DFT results

At the rev-vdW-DF2 level, solid MoF6 (molecular crystal, space group Pnma, 4 formula units per primitive cell) (remark: the volume may be wrong, to judge by measurements) shows a ⟨Mo–F⟩ of 1.848 Å, a closest intermolecular F···F contact of 2.95 Å and a nearest Mo–F distance between neighboring molecules of 3.64 Å.